DFT results

polar orthorhombic (Pca21) ZrO2 with La on 6.25% of the cation sites and compensating vacancies on 1.56% of the O sites, (001) film at +3% biaxial strain, one quasi-random Zr30La2O63 cell, lowest unconstrained path found for polarization reversal in 32 formula units | r2SCAN+rVV10 | volume per cation site at the transition state: 36.21 Å^3 | calculated energy gap (at the transition state): 3.9 eV